First-principles data

At the r2SCAN level, YCo3Cu2 (P6/mmm) shows a density of 7.72 g/cm³, an energy above competing phases of 43 meV/atom, a cohesive energy of 4.44 eV/atom and a states at Fermi level of 0.44 per eV per atom. According to r2SCAN, CeB2C2 (#140) has a density of 5.55 g/cm³, an energy above competing phases of -36 meV/atom, a cohesive energy of 6.83 eV/atom and a states at Fermi level of 0.41 per eV per atom. According to r2SCAN, Li2ReIrB2 (lithium rhenium iridium boride) (#43) has a density of 9.21 g/cm³, an energy above competing phases of 145 meV/atom, a cohesive energy of 5.30 eV/atom and a states at Fermi level of 0.39 per eV per atom. According to r²SCAN+rVV10, AgRuF7 (silver ruthenium fluoride) (#74) has a density of 4.12 g/cm³, an energy above competing phases of 19 meV/atom and a cohesive energy of 3.54 eV/atom. At the r2SCAN level, Lu2CuPS2 (#160) shows a density of 7.05 g/cm³, an energy above competing phases of 86 meV/atom and a cohesive energy of 5.27 eV/atom. At the r²SCAN+rVV10 level, Cs2RbAu3As2 (R-3m) shows a density of 7.12 g/cm³ and a cohesive energy of 3.05 eV/atom. At the r2SCAN level, Ba3Lu2O5S (#123) shows a density of 6.86 g/cm³, an energy above competing phases of 19 meV/atom and a cohesive energy of 6.11 eV/atom. At the r2SCAN level, MgPt3O6 (magnesium platinum oxide) (#65) shows a density of 10.46 g/cm³, an energy above competing phases of -42 meV/atom and a cohesive energy of 4.71 eV/atom. Experiment gives CoCl2(H2O)2 (C2/m) a density of 2.477 g/cm³ (298 K). At the r2SCAN level, CoCl2·2H2O (I-4m2) shows a density of 2.64 g/cm³ and a cohesive energy of 3.50 eV/atom. According to r²SCAN+U, Cs5K2Fe2F11 (cesium potassium iron fluoride) (#8) has a density of 4.35 g/cm³ and an energy above competing phases of 35 meV/atom. According to r2SCAN, ScIr2In intermetallic (#225) has a density of 13.68 g/cm³, a cohesive energy of 5.90 eV/atom and a states at Fermi level of 0.113 per eV per atom. In the lab, HBO2 (cubic, P-43n) shows a density of 2.487 g/cm³ (single crystal). At the r2SCAN level, HBO2 (#144) shows a density of 2.71 g/cm³ and a cohesive energy of 5.44 eV/atom.